gas-phase dissociation Et2O → OEt + C2H5, parent molecule: diethyl ether
functional: ωB97M-V//ωB97X-D3(BJ)
remark: not checked against measurements; a structure keeps a stray imaginary mode
0 K bond dissociation energy: 3.52 eV

gas-phase dissociation Zr(OiPr)4 → Zr(OiPr)3 + OiPr
functional: ωB97M-V//ωB97X-D3(BJ)
remark: not checked against measurements
0 K bond dissociation energy: 4.95 eV

gas-phase bond fission of AgCl(N<sub>2</sub>) yielding Ag(N<sub>2</sub>) + Cl
functional: ωB97M-V//ωB97X-D3(BJ)
remark: not checked against measurements; a ligand is only loosely held, with no true bond
0 K bond dissociation energy: 3.77 eV

gas-phase dissociation Si(nPr)Cl → Si(nPr) + Cl
functional: r2SCAN-D4//ωB97X-D3(BJ)
remark: not checked against measurements
0 K bond dissociation energy: 4.49 eV